Computed values

According to HSE06 ΔSCF on r2SCAN+rVV10 geometries, a Si atom (bonded to 3 H, and to O of the surface) of intact adsorbed SiH3Cl on hydroxylated (-111) surface of monoclinic HfO2 with 2.3 terminal and 2.3 bridging OH groups per nm² (adsorbate coverage of 0.76 per nm²) (remark: not checked against measurements; partly dissociated, with a bond stretched by over 18%; at best metastable, as a reacted form is lower) has a Si 2p3/2 core-level shift (CLS) referenced to Si coordinated by 3 H and Cl in gas-phase SiH3Cl of -1.74 eV.
According to PBEsol ΔSCF on r2SCAN+rVV10 geometries, a Si atom (bonded to 3 Cl and Si; one of 2 alike) of intact adsorbed Si2Cl6 on bare, unpassivated (10-10) AlN (adsorbate coverage of 1.08 per nm²) (remark: not checked against measurements; at best metastable, as a reacted form is lower; less sure, as electrons probably drifted into a level that the hole pulls down) has a Si 2p3/2 binding energy shift relative to Si bonded to 3 Cl and Si in gas-phase Si2Cl6 of -0.54 eV.
According to PBEsol ΔSCF on r2SCAN+rVV10 geometries, a Si atom (in a molecule with no bond to the surface; bonded to O and 3 C) of intact adsorbed SiMe3(OH) on amorphous SiO2 surface with OH at an areal density of 4.1 nm⁻² (adsorbate coverage of 0.69 per nm²) (remark: not checked against measurements; one small patch, and a learned potential made the glass; the surface is metastable, as it has a lower form) has a core-level Si 2p3/2 binding-energy shift (relative to Si bonded to O and 3 C in gaseous SiMe3(OH)) of -0.34 eV.
According to PBEsol ΔSCF on r2SCAN+rVV10 geometries, a Si atom (bonded to 4 O) of intact adsorbed Si(OMe)4 on pristine Cu(111) (adsorbate coverage of 1.14 per nm²) (remark: not checked against measurements; the hole is probably overscreened in this small cell) has a core-level Si 2p3/2 binding-energy shift (relative to Si bonded to 4 O in gaseous Si(OMe)4, after adding the adsorbate-free surface's work function) of 0.03 eV.
According to PBEsol ΔSCF on r2SCAN+rVV10 geometries, a Si atom (bonded to 3 H, and to O of the surface) of intact adsorbed SiH4 on hydroxyl-terminated wurtzite ZnO(0001) with bridging OH at a surface density of 5.6 nm⁻² (adsorbate coverage of 0.92 per nm²) (remark: not checked against measurements; the slab has an unscreened polarization field; at best metastable, as a reacted form is lower; a bond of the surface opens) has a Si 2p3/2 binding energy shift relative to Si bonded to 4 H in gas-phase SiH4 of -2.96 eV.
According to r2SCAN ΔSCF on r2SCAN+rVV10 geometries, a Si atom (in H6NSi2; bonded to 3 H and N; one of 2 alike) of the adsorbed product of the step SiH3(NSi2H6) → SiH3* + NSi2H6* on bare TiN(100) (coverage 0.86 per nm²) (remark: not checked against measurements; the program warned about the relaxation's electronic state; the product may have lower forms) has a Si 2p3/2 CLS (reference: Si bonded to 3 H and N in SiH3(NSi2H6) gas, WF of the adsorbate-free surface added) of -2.70 eV, an initial-state part of the Si 2p3/2 shift (relative to Si bonded to 3 H and N in gaseous SiH3(NSi2H6), after adding the adsorbate-free surface's work function) of -0.54 eV and a final-state (screening) part of the Si 2p3/2 shift (relative to Si bonded to 3 H and N in gaseous SiH3(NSi2H6), after adding the adsorbate-free surface's work function) of -2.16 eV.
At the RPBE ΔSCF on r2SCAN+rVV10 geometries level, a Si atom (bonded to 3 H and N, and to Ti of the surface) of intact adsorbed SiH3(NiPr2) on bare C54-phase TiSi2(001) (adsorbate coverage of 0.64 per nm²) (remark: not checked against measurements; the thin slab distorts; the surface is metastable, as it has a lower form; a bond of the surface opens) shows a Si 2p3/2 CLS (reference: Si bonded to 3 H and N in SiH3(NiPr2) gas, WF of the adsorbate-free surface added) of -2.41 eV.
At the r2SCAN ΔSCF on r2SCAN+rVV10 geometries level, a Si atom (bonded to 3 Cl and Si, and to Ge of the surface) of intact adsorbed Si2Cl6 on Si0.5Ge0.5(100)-p(2×2) (clean, asymmetric-dimer model) (adsorbate coverage of 0.82 per nm²) (remark: not checked against measurements; one random arrangement of the alloy; at best metastable, as a reacted form is lower) shows a Si 2p3/2 binding energy shift relative to Si bonded to 3 Cl and Si in gas-phase Si2Cl6 of -2.48 eV, a Si 2p3/2 chemical shift in the initial-state approximation, referenced to silicon bonded to 3 Cl and one Si in the free Si2Cl6 molecule of -0.33 eV and a final-state contribution to the Si 2p3/2 core-level shift relative to Si bonded to 3 Cl and Si in gas-phase Si2Cl6 of -2.15 eV.
According to r2SCAN ΔSCF on r2SCAN+rVV10 geometries, a Si atom (bonded to H, and to 3 W of the surface) of intact adsorbed Si2H6 on pristine W(110) (adsorbate coverage of 0.88 per nm²) (remark: not checked against measurements; partly dissociated, with a bond stretched by over 18%; at best metastable, as a reacted form is lower) has a Si 2p3/2 CLS (reference: Si bonded to 3 H and Si in Si2H6 gas, adsorbate-free surface WF added) of -1.70 eV, an initial-state term of ΔE_B(Si 2p3/2) relative to Si bonded to 3 H and Si in gaseous Si2H6 (adsorbate-free work function φ added to the surface E_B) of 1.47 eV and a final-state part of ΔBE(Si 2p3/2) vs. Si bonded to 3 H and Si in Si2H6(g) (work function Φ of the adsorbate-free surface added) of -3.17 eV.